## orthorhombic sodium fluoroborate
HSE06 results
longest distance from F to its first shell of neighbours: 1.399 Å

## AsPO₂F₆ (P-1)
r2SCAN+D3(BJ) results
longest distance from F to its first shell of neighbours: 1.731 Å

## SbF3 (Ama2), at 1 GPa
HSE06+D3 results
longest distance from F to its first shell of neighbours: 1.976 Å

## TlSbF₄ (C2), +1% (001) biaxial strain
HSE06 results
longest distance from F to its first shell of neighbours: 2.070 Å